DFT results

clean copper (111) surface, H2O adsorbed on a full inhibitor layer of ethanol (bound by EtOH → C2H5O* + ½ H2; 4.7 per nm²), surface cell area 1.48 nm², p = 10 Pa
functional: transition-state theory on rev-vdW-DF2//r²SCAN+rVV10
remark: r2SCAN+rVV10 missed its lab check on layers' densities and losses; includes a rearrangement of the surface
log10 of the equilibrium fractional coverage by the intact molecule, ignoring reactions (250 °C): -8.6

amorphous TiO₂ surface with an OH density of 4.1 nm⁻², MoCl5 adsorbed on a full inhibitor layer of butylphosphonic acid (bound by BuPO3H2 + OH* → PC4H10O3* + H2O; 3.4 per nm²), surface cell area 1.46 nm², p = 10 Pa
functional: transition-state theory on optB88-vdW//r²SCAN+rVV10
remark: not checked against measurements; one patch of a glass that a learned potential made; with estimated vibrations
log10 of the equilibrium fractional coverage by the intact molecule, ignoring reactions (400 °C): -6.3

amorphous SiO₂ surface with an OH density of 4.1 nm⁻², pyridine adsorbed, surface cell area 1.45 nm², p = 10 Pa
functional: transition-state theory on r²SCAN+rVV10
remark: not checked against measurements; one patch of a glass that a learned potential made; the slab has a lower form
log10 of the equilibrium fractional coverage by the intact molecule, ignoring reactions (250 °C): -1.9

amorphous Al2O3 with 7.2 OH per nm², tetrakis(dimethylamido)molybdenum adsorbed on a full inhibitor layer of (dimethylamino)trimethylsilane (bound by SiMe3(NMe2) + H* → SiC3H9* + C2H7N; 2.7 per nm²), less one molecule per cell,, 1.11 nm² cell, gas at 10 Pa
functional: transition-state theory on optB88-vdW//r²SCAN+rVV10
remark: not checked against measurements; one patch of a glass that a learned potential made; the slab has a lower form; with estimated vibrations
log10 of the equilibrium fractional coverage by the intact molecule, ignoring reactions (250 °C): -4.2

clean tungsten (110) surface, methoxo(methyl)bis(methylcyclopentadienyl)hafnium adsorbed on a full inhibitor layer of bis(dimethylamino)dimethylsilane (bound by SiMe2(NMe2)2 → SiC4H12N* + C2H6N*; 1.3 per nm²), surface cell area 1.48 nm², p = 10 Pa
functional: transition-state theory on r²SCAN+rVV10
remark: not checked against measurements; with estimated vibrations
log10 of the equilibrium fractional coverage by the intact molecule, ignoring reactions (250 °C): -8.1

β-Si3N4(0001) with 6.0 OH and 6.0 NH per nm², carrying the product of Mo(CO)6 → Mo(CO)5* + CO, H2 adsorbed, surface cell area 1.50 nm², p = 10 Pa
functional: transition-state theory on ωB97M-V//r²SCAN+rVV10
remark: not checked against measurements; the slab has a lower form
log10 of the equilibrium fractional coverage by the intact molecule, ignoring reactions (250 °C): -7.8

bare TiN(100), MoO2Cl2 adsorbed, 1.16 nm² cell, gas at 10 Pa
functional: transition-state theory on r²SCAN+rVV10
remark: not checked against measurements
log10 of the equilibrium fractional coverage by the intact molecule, ignoring reactions (250 °C): 0.0

amorphous HfO₂ surface with an OH density of 6.7 nm⁻², bis(ethylcyclopentadienyl)ruthenium adsorbed on a full inhibitor layer of trimethoxy(propyl)silane (bound by Si(nPr)(OMe)3 + H* → SiC5H13O2* + CH4O; 2.5 per nm²), less one molecule per cell,, surface cell area 1.19 nm², p = 10 Pa
functional: transition-state theory on optB88-vdW//r²SCAN+rVV10
remark: not checked against measurements; one patch of a glass that a learned potential made; with estimated vibrations
log10 of the equilibrium fractional coverage by the intact molecule, ignoring reactions (250 °C): -3.0